{"formula": "Hf3PtAl3Ge2", "sg": "P-62m, hexagonal", "xc": "r2SCAN", "Fermi-level DOS including spin-orbit effects [per eV per atom]": 0.53}